[optB88-vdW on rev-vdW-DF2 geometries] bare NiAl(110), ordered monolayer of the amine C8H19N (R-NH2 → RNH2*, R = octyl), 3.46 molecules per nm², 2 per cell (remark: this kind of calculation missed its lab check; such changes were mostly too negative; noisy by about 0.05 eV): change in work function on coating = -2.51 eV
[optB88-vdW on rev-vdW-DF2 geometries] pristine Ta(110), ordered monolayer of the carboxylic acid C12H24O3 (R-COOH → RCOO* + ½ H2, R = 11-hydroxyundecyl), molecular coverage 3.72 nm⁻², 2 per periodic cell (remark: this kind of calculation missed its lab check; such changes were mostly too negative; noisy by about 0.05 eV; a carboxylate has bent over, and binds through its carbon too): change in work function on coating = -1.01 eV
[r2SCAN+rVV10 on rev-vdW-DF2 geometries] bare Al(111), ordered monolayer of the phosphonic acid C4H11O3P (R-PO(OH)2 → RPO3H* + ½ H2, R = butyl), 3.63 molecules per nm², 1 per cell (remark: this kind of calculation missed its lab check; such changes were mostly too negative; a thicker slab binds a little more weakly): change in work function on coating = -1.81 eV
[optB88-vdW on rev-vdW-DF2 geometries] Si(111), with one OH on each top Si atom, ordered monolayer of the aminosilane C22H49NSi (O-H* + R-SiMe2(NMe2) → O-SiMe2R* + HNMe2, R = octadecyl), molecular coverage 3.13 nm⁻², 2 per periodic cell (remark: this kind of calculation missed its lab check; such changes were mostly too negative): change in work function on coating (the step in the vacuum level, with no band bending) = -0.30 eV
[optB88-vdW on rev-vdW-DF2 geometries] bare (100)-oriented MgO surface, ordered monolayer of the carboxylic acid C13H26O2 (R-COOH → RCOO* + H*, R = dodecyl, H* on a surface anion), molecular coverage 4.55 nm⁻², 2 per periodic cell (remark: this kind of calculation missed its lab check; such changes were mostly too negative): change in work function on coating (the step in the vacuum level, with no band bending) = 0.78 eV
[optB88-vdW on rev-vdW-DF2 geometries] bare Ag(111), ordered monolayer of the amine C8H19N (R-NH2 → RNH2*, R = octyl), 3.97 molecules per nm², 2 per cell (remark: this kind of calculation missed its lab check; such changes were mostly too negative; noisy by about 0.05 eV; not every molecule is bonded to the surface): change in work function on coating = -1.70 eV
[rev-vdW-DF2] bare tetragonal SrTiO3(001), SrO-ended, ordered monolayer of the sulfonic acid C12H26O3S (R-SO3H → RSO3* + H*, R = dodecyl, H* on a surface anion), 2.2 molecules per nm², 2 per cell (remark: this kind of calculation missed its lab check; such changes were mostly too negative): change in work function on coating (the step in the vacuum level, with no band bending) = 0.89 eV
[r2SCAN+rVV10 on rev-vdW-DF2 geometries] bare (100)-oriented TiN surface, ordered monolayer of the phosphonic acid C12H24F3O3P (R-PO(OH)2 → RPO3H* + ½ H2, R = 12,12,12-trifluorododecyl), molecular coverage 4.48 nm⁻², 2 per periodic cell (remark: this kind of calculation missed its lab check; such changes were mostly too negative): change in work function on coating = 2.46 eV
[rev-vdW-DF2] pristine Re(0001), ordered monolayer of the thiol C18H38S (R-SH → RS* + ½ H2, R = octadecyl), molecular coverage 5.08 nm⁻², 1 per periodic cell (remark: this kind of calculation missed its lab check; such changes were mostly too negative): change in work function on coating = -1.79 eV
[BEEF-vdW on rev-vdW-DF2 geometries] bare θ-TaN(0001), ending in Ta, ordered monolayer of the amine C12H27N (R-NH2 → RNH2*, R = dodecyl), molecular coverage 4.48 nm⁻², 1 per periodic cell (remark: this kind of calculation missed its lab check; such changes were mostly too negative): change in work function on coating = -2.81 eV
[optB88-vdW on rev-vdW-DF2 geometries] clean rutile TiO2(110) slab, ordered monolayer of the phosphonic acid C10H6F17O3P (R-PO(OH)2 → RPO3H* + H*, R = 1H,1H,2H,2H-perfluorodecyl, H* on a surface anion), molecular coverage 2.09 nm⁻², 2 per periodic cell (remark: this kind of calculation missed its lab check; sensitive to the slab's thickness; such changes were mostly too negative): change in work function on coating (the step in the vacuum level, with no band bending) = -0.07 eV
[optB88-vdW on rev-vdW-DF2 geometries] bare α-Al2O3(0001), ordered monolayer of the carboxylic acid C7H5F9O2 (R-COOH → RCOO* + H*, R = 1H,1H,2H,2H-perfluorohexyl, H* on a surface anion), 3.41 molecules per nm², 2 per cell (remark: this kind of calculation missed its lab check; such changes were mostly too negative): change in work function on coating (the step in the vacuum level, with no band bending) = 0.91 eV
[r2SCAN+rVV10 on rev-vdW-DF2 geometries] bare Ir(111), ordered monolayer of the amine C4H11N (R-NH2 → RNH2*, R = butyl), 5.24 molecules per nm², 1 per cell (remark: this kind of calculation missed its lab check; such changes were mostly too negative): change in work function on coating = -3.70 eV
[r2SCAN+rVV10 on rev-vdW-DF2 geometries] pristine Mo(110), ordered monolayer of the carboxylic acid C11H5F17O2 (R-COOH → RCOO* + ½ H2, R = 1H,1H,2H,2H-perfluorodecyl), molecular coverage 2.86 nm⁻², 1 per periodic cell (remark: this kind of calculation missed its lab check; such changes were mostly too negative; a carboxylate has bent over, and binds through its carbon too): change in work function on coating = 0.14 eV
[r2SCAN+rVV10 on rev-vdW-DF2 geometries] hexagonal La2O3, clean (0001) surface, ordered monolayer of the phosphonic acid C6H7O3P (R-PO(OH)2 → RPO3H* + H*, R = phenyl, H* on a surface anion), molecular coverage 4.99 nm⁻², 2 per periodic cell (remark: this kind of calculation missed its lab check; such changes were mostly too negative; protons moved, so the layer isn't quite the equation's product; includes a rearrangement of the surface): change in work function on coating (the step in the vacuum level, with no band bending) = -0.30 eV
[rev-vdW-DF2] clean rutile GeO2(110) slab, ordered monolayer of the carboxylic acid C7H6O2 (R-COOH → RCOO* + H*, R = phenyl, H* on a surface anion), molecular coverage 4.2 nm⁻², 3 per periodic cell (remark: this kind of calculation missed its lab check; sensitive to the slab's thickness; such changes were mostly too negative): change in work function on coating (the step in the vacuum level, with no band bending) = -2.81 eV